Mo7W (P2/m, #10)
functional: LDA
ΔE_f: 0.00 eV/atom

aluminum orthotantalate (Cmc2_1, #36)
functional: r²SCAN
remark: doubtful: it includes the strain energy of another functional's geometry
ΔE_f: -2.99 eV/atom